Q: What does PBEsol give for rhombohedral NaLi2Rh3S6 (R-3) (+1.6% uniaxial deformation along [0001], cell otherwise fixed)?
A: The mean electron effective mass is 0.38 m_e.

Task: estimate the r2SCAN result for tetragonal Cs2HfBr5I (I4mm) ((110) in-plane biaxial strain of -2%) (remark: doubtful).
Answer: mean electron effective mass 1.52 m_e

Task: estimate the r2SCAN result for cubic Kr (Fm-3m).
Answer: mean electron effective mass 0.52 m_e
In the lab, Kr (solid, Fm-3m) shows an electron mass of 0.5 m_e (from Wannier series of methyl iodide impurity, impurity absorption spectra).

Task: estimate the LDA result for rhombohedral AlSiSbN4 (R3).
Answer: mean electron effective mass 0.44 m_e